Computed values

* La3(TeO6)(BO3) (P6_3): DFT (r2SCAN) (remark: signs depend on the cell's orientation) piezoelectric strain coefficient (d14) -1.9 pC/N, piezoelectric strain coefficient (d15) 2.9 pC/N, piezoelectric strain coefficient (d31) -0.1 pC/N, piezoelectric strain coefficient (d33) -0.9 pC/N
* Mg3RhAu2In3 (P-62m): PBEsol+SOC electron phonon coupling lambda 0.38, three lowest branches share of lambda 40 %, superconducting temperature 0.00 K, superconducting temperature anisotropic 0.14 K, Sommerfeld coefficient with phonon enhancement 10 mJ/(K² mol of formula units), states of both spins at Fermi level 0.35 per eV per atom
* YAl2Si2 (P-3m1): DFT (r2SCAN) phonon energy below which half of the resistivity at 77 K lies 15 meV
* TbRhSi3 (I4mm): r²SCAN+SOC (remark: The undoped crystal's own electrons and holes change the coefficient by 10 μV/K or more up to 10²¹ per cm³ at 300 K, up to 10²¹ at 600 K and up to 10²¹ at 900 K, and the second set's often at heavier doping and lower temperature too. Those values hang on the overlap, and on giving electrons and holes the same relaxation time. In the DFT code and without spin-orbit coupling, HSE06 gives these bands no gap) undoped Seebeck coefficient with scattering by density of states (300 K) 8 μV/K, undoped Seebeck coefficient with scattering by density of states (600 K) 12 μV/K, undoped Seebeck coefficient with scattering by density of states (900 K) 13 μV/K